First-principles data

DFT (r2SCAN) gives a Ga atom (bonded to 4 O and 1 H; to 4 O without the defect; 1.81 Å from the defect) at interstitial H (charge -1; as H on metal; nearest metals Ga at 1.7 Å, Ga at 1.8 Å, Ga at 2.5 Å, In at 2.8 Å and Ga at 3.2 Å) in amorphous InGaZnO4 quenched at 270 K/ps (remark: not checked against measurements; a learned potential made the glass; usually not the lowest form at this charge; includes a lasting rearrangement of the glass; without the cell's charged background, about 0.2 eV higher per unit of positive charge; with the core hole its sign may differ) an initial-state Ga 1s binding-energy shift (relative to its element's mean in the defect-free film) of -0.12 eV and an initial-state Ga 1s binding-energy shift (relative to the same atom without the defect) of -0.03 eV.